The (100) surface of Au3Ag (I4/mmm) (4.1 Å film) was studied in PET-MAD-S 1.6 (machine-learned potential), where its surface energy per unit area equals 1.0 J/m2.
The (100) facet of SnPt₇Sb₂ (I4/mmm, no. 139) (film thickness 5.9 Å) was studied in HSE (remark: doubtful: it includes the strain energy of another functional's geometry), where its surface energy per unit area equals 1.4 J/m2.
The (110) facet of NiPd₄Fe₄ (I4/mmm, no. 139) (film thickness 11.4 Å) was studied in GGA-PBEsol, where its surface energy per unit area equals 2.4 J/m2.
The (010) facet of Ni₃PtSi₄ (P2₁/m, no. 11) (film thickness 8.5 Å) was studied in vdW-DF-cx (remark: doubtful: it includes the strain energy of another functional's geometry), where its surface energy per unit area equals 2.2 J/m2.
Within r2SCAN+rVV10, the (001) facet of Al₂AuMg₈ (Immm, no. 71) (film thickness 14.3 Å) (remark: doubtful: it includes the strain energy of another functional's geometry) is found to have a surface energy per unit area of 0.9 J/m2.
The (010) facet of AlZn₂PdPt₂Ti₃ (Amm2, no. 38) (film thickness 6.4 Å) was studied in HSE (remark: doubtful: it includes the strain energy of another functional's geometry), where its surface energy per unit area equals 2.2 J/m2.
Within PET-OMat-S (machine-learned potential), the (110) facet of Cu₂Ag₃ (P4/mmm, no. 123) (film thickness 8.0 Å) is found to have a surface energy per unit area of 1.0 J/m2.
Within r²SCAN, the (11-20) facet of BeHgMgS₃ (P3m1, no. 156) (film thickness 7.7 Å) is found to have a surface energy per unit area of 0.3 J/m2.
Within r²SCAN, the (100) facet of Pt₂GdGe₂ (P4/nmm, no. 129) (film thickness 6.4 Å) is found to have a surface energy per unit area of 1.2 J/m2.
Within r²SCAN, the (100) facet of CuMoTi₆ (I4/mmm, no. 139) (film thickness 8.6 Å) is found to have a surface energy per unit area of 1.9 J/m2.
Within DFT-LDA, the (11-20) facet of Li₂RbSbBr₆ (R-3, no. 148) (film thickness 10.3 Å) (remark: doubtful: it includes the strain energy of another functional's geometry) is found to have a surface energy per unit area of 0.2 J/m2.
The (11-20) surface of Ga4BP5 (R3m) (5.6 Å film) was studied in r2SCAN+SOC (remark: doubtful: it includes the strain energy of another functional's geometry), where its surface energy per unit area equals 0.8 J/m2.
Within optB88-vdW, the (110) facet of Heusler SnPd₂Sc (film thickness 9.2 Å) (remark: doubtful: it includes the strain energy of another functional's geometry) is found to have a surface energy per unit area of 1.2 J/m2.
The (11-20) facet of GaNi₂La (R-3m, no. 166) (film thickness 12.4 Å) was studied in HSE (remark: doubtful: it includes the strain energy of another functional's geometry), where its surface energy per unit area equals 1.3 J/m2.
Within vdW-DF-cx, the (0001) facet of Mo₂W₂Ta (R-3m, no. 166) (film thickness 9.1 Å) (remark: doubtful: it includes the strain energy of another functional's geometry) is found to have a surface energy per unit area of 3.6 J/m2.
The (010) facet of Zn₅Sc₆Si (Cmmm, no. 65) (film thickness 21.0 Å) was studied in HSE (remark: doubtful: it includes the strain energy of another functional's geometry), where its surface energy per unit area equals 1.5 J/m2.